- amorphous InGaZnO4, O atom (bonded to 2 In and 2 Ga; 3.10 Å from the defect) at an O vacancy (charge 0; the missing O was bonded to 1 Ga and 3 Zn; nearest metals Zn at 1.7 Å, Zn at 1.8 Å, Ga at 1.8 Å, Zn at 2.6 Å and In at 3.4 Å): r2SCAN (remark: such values missed their lab check; a learned potential made the glass) ¹⁷O C_Q -3.32 MHz, quadrupole asymmetry parameter η 0.60